Calculated properties

We ran HSE06+D3 on InAlTe3 [P2_1/m] and found that its a-axis length is 8.336 Å, its b-axis lattice constant is 4.117 Å, its length of lattice vector c is 10.58 Å, its density is 4.921 g/cm3, its nearest-neighbor distance averaged over all atoms is 2.687 Å and its angle β between the conventional lattice vectors a and c is 102.7 degrees.
When Ti4GaSnN2 [P-6m2] (at the lattice parameters of Zr4GaSnN2) is calculated with r2SCAN meta-GGA, the theoretical bandgap energy is 0.00 eV.
When Ti2AuAg3 [P4mm] is calculated with r2SCAN meta-GGA, the formation energy from the elements is -0.09 eV atom⁻¹.
When W2Ag2CuAl3 [P4mm] is calculated with vdW-DF-cx, the theoretical bandgap energy is 0.00 eV.